Computed values

formula, system, theory, remark, copper interstitial or interstitialcy migration barrier in the [01-10] direction [eV]
Cu diffusion along the coincidence interface of Ru(0001) with bcc Ta(110), "matched at 6:5 surface cells, rotated by 19.5°, Ta strained by 0.2% and -1.8%", r²SCAN, "this method missed its lab check; an idealized interface; metastable, as the host can rebuild around the defect; may depend on the cell's width", 1.17